Computed values

We ran EAM (force field) on Ta3TiCu3 in No. 187 and found that its shear modulus (VRH average) is 28.60 GPa, its polycrystalline Young's modulus (Hill) is 79.80 GPa, its Γ-point frequency of the computational cell's topmost phonon branch is 315.5 cm^-1, its mixing energy relative to Ta4Cu3 and Ti4Cu3 in the P6/mmm structure is 51.80 meV/atom, its Poisson's ratio (Voigt–Reuss–Hill average) is 0.395 and its longitudinal sound velocity vl (polycrystalline) is 3.687 km s⁻¹. We ran r²SCAN on the V8Au(100) surface in No. 139 (d_slab = 8.9 Å) (remark: doubtful) and found that its net magnetic moment μ is 0.53 μB per atom.